Simulation summary

compound, symmetry, case, functional, remark, result
Pt, Fm-3m, "unsupported (100) film with a thickness of 0.39 nm, made, 2 atomic layers thick, [001] transport direction, T = 300 K", PBEsol + non-self-consistent spin-orbit coupling, not checked against measurements, ballistic conductance per width 6.82 G₀/nm; ballistic conductance per cross-sectional area 1.35 ×10¹⁵ S/m²; ratio to the bulk's ballistic conductance per area 0.766; ratio to the bulk's conductivity (at the same constant relaxation time) 0.522
Ag, Fm-3m, "unsupported (111) film with a thickness of 2.37 nm, made, 10 atomic layers thick, [10-1] transport direction, T = 300 K", RPBE on rescaled r2SCAN geometries, not checked against measurements, ballistic conductance per width (Fermi level shifted by -0.2 eV) 26.0 G₀/nm; ballistic conductance per width (Fermi level shifted by -0.1 eV) 26.4 G₀/nm; ballistic conductance per width (Fermi level shifted by +0.1 eV) 27.0 G₀/nm; ballistic conductance per width (Fermi level shifted by +0.2 eV) 27.4 G₀/nm
tantalum nitride TaN, P-6m2, "unsupported (10-10) film with a thickness of 0.76 nm, made, 6 atomic layers thick, inequivalent surfaces, Ta termination on top, current in the [1-210] direction at 300 K", PBEsol on rescaled r2SCAN geometries, not checked against measurements, ballistic conductance per width (Fermi level shifted by -0.2 eV) 6.29 G₀/nm; ballistic conductance per width (Fermi level shifted by -0.1 eV) 6.13 G₀/nm; ballistic conductance per width (Fermi level shifted by +0.1 eV) 6.74 G₀/nm; ballistic conductance per width (Fermi level shifted by +0.2 eV) 7.47 G₀/nm
intermetallic IrAl, Pm-3m, "unsupported (110) film with a thickness of 4.02 nm, made, 19 atomic layers thick, [001] transport direction, T = 300 K", PBEsol on rescaled r2SCAN geometries, not checked against measurements, ballistic conductance per width (Fermi level shifted by -0.2 eV) 21.5 G₀/nm; ballistic conductance per width (Fermi level shifted by -0.1 eV) 21.4 G₀/nm; ballistic conductance per width (Fermi level shifted by +0.1 eV) 20.6 G₀/nm; ballistic conductance per width (Fermi level shifted by +0.2 eV) 24.7 G₀/nm